Calculations on the gas-phase insertion Ti(CH3)2Cp2 + SiCl2 → Ti(SiCl2CH3)(CH3)Cp2 with ωB97X-D3(BJ) yield a Hirshfeld charge of the titanium atom in the product of 0.23 e and a Hirshfeld charge of the silicon atom in the product of 0.23 e.